Simulation summary

HSE run on Ni3CoSn3 [Cm, no. 8] finished: mean density of states in a window of roughly ±0.2 eV centred on EF = 0.348 states/eV per atom, electron spin polarization in an energy window around EF = -0.49 %, maximum local spin moment = 1.959 Bohr magnetons
GAM run on Sn2HgSeTe2 [I4/mmm, no. 139] finished: mean density of states in a window of roughly ±0.2 eV centred on EF = 0.122 states/eV per atom
r²SCAN run on Ta2W3C2N3 [Amm2, no. 38], -4.5% biaxial strain in the (010) plane (remark: doubtful: the k-mesh, or the interpolation on it, may be too coarse) finished: mean density of states in a window of roughly ±0.2 eV centred on EF = 0.173 states/eV per atom
rev-vdW-DF2 run on VHf2SSe5 [Cm, no. 8] finished: mean density of states in a window of roughly ±0.2 eV centred on EF = 0.486 states/eV per atom, electron spin polarization in an energy window around EF = 79.00 %, maximum local spin moment = 1.157 Bohr magnetons
r²SCAN run on U2OsC2 [I4/mmm], +3.6% biaxial strain in the (001) plane finished: mean density of states in a window of roughly ±0.2 eV centred on EF = 1.053 states/eV per atom, maximum local spin moment = 0.930 Bohr magnetons
N12 run on In2Ga2SeTe3 [R3m, no. 160] finished: mean density of states in a window of roughly ±0.2 eV centred on EF = 0.361 states/eV per atom
PBEsol+SOC run on ZrSnSe2Te2 [P2/m, no. 10] finished: mean density of states in a window of roughly ±0.2 eV centred on EF = 0.429 states/eV per atom
WC run on CoNi5In2 [I4/mmm, no. 139] finished: mean density of states in a window of roughly ±0.2 eV centred on EF = 1.086 states/eV per atom, electron spin polarization in an energy window around EF = -68.29 %, maximum local spin moment = 1.382 Bohr magnetons
LDA run on ZrVMoGa4 [I-4m2, no. 119] finished: mean density of states in a window of roughly ±0.2 eV centred on EF = 0.560 states/eV per atom
optB88-vdW run on Co2Pb5 [R-3m, no. 166] finished: mean density of states in a window of roughly ±0.2 eV centred on EF = 0.682 states/eV per atom
r²SCAN+rVV10 run on KRuO3 [R-3] (remark: doubtful: the average over energy may be far from the value at the Fermi level itself, and can even change the other way) finished: mean density of states in a window of roughly ±0.2 eV centred on EF = 0.479 states/eV per atom
r²SCAN run on Nb6ZnBi2 [P-62m, no. 189], on the lattice of Zr6ZnBi2 finished: mean density of states in a window of roughly ±0.2 eV centred on EF = 0.781 states/eV per atom
r²SCAN+rVV10 run on TiIr [P4/mmm], +0.8% uniaxial strain along [110] finished: mean density of states in a window of roughly ±0.2 eV centred on EF = 0.878 states/eV per atom, average vF = 4.459 10⁵ m/s, E_strain = 0.589 meV atom⁻¹, σ (uniaxial, tension positive) = 1.525 GPa
HISS run on NbS2 [R-3m, no. 166], -1% uniaxial strain along [11-20] finished: mean density of states in a window of roughly ±0.2 eV centred on EF = 0.490 states/eV per atom, average vF = 5.421 10⁵ m/s
r²SCAN run on NbV4Rh5 [P4/mmm, no. 123], +2.4% uniaxial strain along [100] finished: mean density of states in a window of roughly ±0.2 eV centred on EF = 1.073 states/eV per atom, E_strain = 7.420 meV atom⁻¹, σ (uniaxial, tension positive) = 6.621 GPa
revTPSS run on Ru2NiAl [Fm-3m], +1% biaxial strain in the (001) plane finished: mean density of states in a window of roughly ±0.2 eV centred on EF = 1.141 states/eV per atom, average vF = 2.702 10⁵ m/s
GGA-PBEsol run on Ti3VN4 [Cmmm, no. 65], -0.75% biaxial strain in the (001) plane finished: mean density of states in a window of roughly ±0.2 eV centred on EF = 0.459 states/eV per atom, E_strain = 2.080 meV atom⁻¹, average in-plane stress (σxx + σyy)/2 (tensile > 0) = -4.944 GPa
rev-vdW-DF2 run on W2TiS2Se4 [P3m1, no. 156] finished: mean density of states in a window of roughly ±0.2 eV centred on EF = 0.291 states/eV per atom
rVV10 run on 1T-NbSe2, +2.4% uniaxial strain along [11-20] finished: mean density of states in a window of roughly ±0.2 eV centred on EF = 0.675 states/eV per atom, average vF = 4.051 10⁵ m/s, E_strain = 4.149 meV atom⁻¹, σ (uniaxial, tension positive) = 2.391 GPa
GGA-PBEsol run on CrRh6Ru [P4/mmm] finished: mean density of states in a window of roughly ±0.2 eV centred on EF = 1.127 states/eV per atom, electron spin polarization in an energy window around EF = 12.42 %, GH = 180.6 GPa, Young's modulus E in the Hill approximation = 447.0 GPa, elastic stiffness constant C11 = 465.2 GPa, elastic stiffness constant C12 = 196.9 GPa
WC run on Fe2TeSeS2 [Pm, no. 6] finished: mean density of states in a window of roughly ±0.2 eV centred on EF = 0.241 states/eV per atom
optB88-vdW run on orthorhombic PdGe finished: mean density of states in a window of roughly ±0.2 eV centred on EF = 0.263 states/eV per atom, GH = 42.76 GPa, Young's modulus E in the Hill approximation = 113.6 GPa, νH = 0.328, longitudinal wave speed cL in a polycrystal = 4.391 km/s, transverse acoustic velocity vT in polycrystalline form = 2.220 km/s
GGA-PBEsol run on Mo2Ru3 [I4/mmm, no. 139] finished: mean density of states in a window of roughly ±0.2 eV centred on EF = 1.253 states/eV per atom
r²SCAN run on Co4GeSi [P4/mmm, no. 123] finished: mean density of states in a window of roughly ±0.2 eV centred on EF = 1.056 states/eV per atom, electron spin polarization in an energy window around EF = -73.69 %, maximum local spin moment = 0.714 Bohr magnetons
r²SCAN+SOC run on Nb5Ag3 [Cmm2] finished: mean density of states in a window of roughly ±0.2 eV centred on EF = 0.797 states/eV per atom
HSE run on Zr3Co2Ga3 [P-62m] finished: mean density of states in a window of roughly ±0.2 eV centred on EF = 0.263 states/eV per atom
LDA run on Rb2Sc2Sb2S [I4/mmm, no. 139] finished: mean density of states in a window of roughly ±0.2 eV centred on EF = 0.278 states/eV per atom
GGA-PBEsol run on Sn2GePb [P-6m2, no. 187], -0.8% biaxial strain in the (10-10) plane finished: mean density of states in a window of roughly ±0.2 eV centred on EF = 0.193 states/eV per atom, E_strain = 1.120 meV atom⁻¹, average in-plane stress (σxx + σyy)/2 (tensile > 0) = -0.600 GPa
vdW-DF-C09 run on RuPt [P4/mmm, no. 123], +1.12% shear strain between [001] and [100] finished: mean density of states in a window of roughly ±0.2 eV centred on EF = 1.365 states/eV per atom, average vF = 4.763 10⁵ m/s, E_strain = 1.248 meV atom⁻¹, stress in shear = 2.433 GPa
r²SCAN run on Co4NiAg3 [R-3m, no. 166], on the lattice of Co4NiCu3 finished: mean density of states in a window of roughly ±0.2 eV centred on EF = 0.617 states/eV per atom, electron spin polarization in an energy window around EF = -65.16 %, maximum local spin moment = 1.793 Bohr magnetons
LDA run on Ti2Zn3Al3 [Pmmm, no. 47] finished: mean density of states in a window of roughly ±0.2 eV centred on EF = 0.374 states/eV per atom
WC run on BaWSe3 [Pm-3m] finished: mean density of states in a window of roughly ±0.2 eV centred on EF = 0.530 states/eV per atom